Calculated properties

AlZnAg₂S₄ (space group No. 82); DFT (r2SCAN); absorption cross section per particle volume (C_abs/V) for a small sphere immersed in water, 400 to 700 nm 3.2 μm²/μm³; absorption cross section per particle volume (C_abs/V) for a small sphere immersed in water, 700 to 1350 nm 13 μm²/μm³
Zn₃Au₂NiHf₃ (space group No. 189); DFT (r2SCAN); absorption cross section per particle volume (C_abs/V) for a small sphere immersed in water, 400 to 700 nm 15 μm²/μm³; absorption cross section per particle volume (C_abs/V) for a small sphere immersed in water, 700 to 1350 nm 4.8 μm²/μm³
Fe7Rh (space group Im-3m); DFT (r2SCAN); absorption cross section per particle volume (C_abs/V) for a small sphere immersed in water, 400 to 700 nm 14 μm²/μm³; absorption cross section per particle volume (C_abs/V) for a small sphere immersed in water, 700 to 1350 nm 5.5 μm²/μm³
Ga₂Sc (space group No. 191); DFT (r2SCAN); absorption cross section per particle volume (C_abs/V) for a small sphere immersed in water, 400 to 700 nm 12 μm²/μm³; absorption cross section per particle volume (C_abs/V) for a small sphere immersed in water, 700 to 1350 nm 4.5 μm²/μm³
TaPt9Sn2 (space group P4/mmm); DFT (r2SCAN); absorption cross section per particle volume (C_abs/V) for a small sphere immersed in water, 400 to 700 nm 8.6 μm²/μm³; absorption cross section per particle volume (C_abs/V) for a small sphere immersed in water, 700 to 1350 nm 2.7 μm²/μm³
Sr2Rh4Sn3Bi (space group P-4m2); DFT (r2SCAN); absorption cross section per particle volume (C_abs/V) for a small sphere immersed in water, 400 to 700 nm 28 μm²/μm³; absorption cross section per particle volume (C_abs/V) for a small sphere immersed in water, 700 to 1350 nm 5.7 μm²/μm³
La3Y5Se8 (space group R-3m); r2SCAN+rVV10; absorption cross section per particle volume (C_abs/V) for a small sphere immersed in water, 400 to 700 nm 48 μm²/μm³; absorption cross section per particle volume (C_abs/V) for a small sphere immersed in water, 700 to 1350 nm 8.9 μm²/μm³
CaGeSi (space group No. 10); DFT (r2SCAN); absorption cross section per particle volume (C_abs/V) for a small sphere immersed in water, 400 to 700 nm 7.2 μm²/μm³; absorption cross section per particle volume (C_abs/V) for a small sphere immersed in water, 700 to 1350 nm 1.4 μm²/μm³